Hf2Ti3Si4 (space group P21/c) by PET-OMat-S (machine-learned potential) → shear modulus (Hill average) 101.2 GPa, Young's modulus (Hill average) 247.1 GPa, Poisson's ratio (Hill average) 0.221
Y3Rh3In2 (space group P63/mcm), neutral In-on-Rh antisite, 32-atom cell by GGA-PBEsol → density of states within about 0.4 eV of the Fermi level 0.650 states/eV per atom
MoGe2 (space group P6222), (0001) surface, 6.7 Å film by MS0 (remark: doubtful: it includes the strain energy of another functional's geometry) → surface energy 1.7 J/m²
monoclinic lead tin mercury sulfide Pb2Sn2HgS5(010) surface (space group Cm, monoclinic), thickness t = 8.3 Å by HSE → calculated smallest direct gap 1.990 eV
tetragonal Mo2YSi2C (space group P4/mmm, tetragonal) by HSE → density of states within about 0.4 eV of the Fermi level 0.361 states/eV per atom
hexagonal iron aluminum boride Fe6Al2B (space group P-62m, hexagonal), neutral missing Fe atom (13-fold site), pure-element reservoirs, 27-atom supercell by HSE (remark: doubtful: it includes the strain energy of another functional's geometry) → formation energy 1.6 eV
VMoMnFeAl (space group R3m) by OFR2 → density of states within about 0.2 eV of the Fermi level 0.528 states/eV per atom
tetragonal Zr8Cu intermetallic (space group I4/mmm, tetragonal), (001) slab, thickness t = 6.3 Å by MEAM (force field) → surface energy 2.4 J/m²
In2Al2PAs3 (space group Cmm2) by HSE12 → hole mass (harmonic mean over directions) 0.221 m_e
cubic rubidium sodium ruthenium fluoride Rb2NaRuF6(110) surface (space group Fm-3m, cubic), thickness t = 12.0 Å by HSE → largest spin moment on one atom 0.736 μB
cubic potassium lithium gallium fluoride K2LiGaF6 (space group Fm-3m, cubic), K-site Ag, site fraction 1/6 by HSE → calculated widest gap near the Fermi level 6.022 eV, calculated gap between filled and empty levels 6.022 eV
LaPd9In2 (space group P4/mmm), Ga substituting for In, 1 in 4 by HSE → substitution energy 0.2 eV
trigonal Sc2Ir3Ga intermetallic (space group P-3m1, trigonal), Ga-site Sn, site fraction 1/6 by r2SCAN+SOC (remark: doubtful: it includes the strain energy of another functional's geometry) → substitution energy 0.9 eV
monoclinic manganese vanadium selenide MnVSe3 (space group Pm, monoclinic) by r²SCAN (remark: doubtful: the average over energy may be far from the value at the Fermi level itself, and can even change the other way) → density of states within about 0.4 eV of the Fermi level 0.490 states/eV per atom
PtPd9Sn2 (space group P4/mmm), Bi substituting for Sn, 1 in 4 by GGA-PBEsol → density of states within about 0.4 eV of the Fermi level 0.942 states/eV per atom
tetragonal La3ScZn4 intermetallic (space group P4/mmm, tetragonal), (110) slab, thickness t = 9.8 Å by HSE → density of states within about 0.2 eV of the Fermi level 0.909 states/eV per atom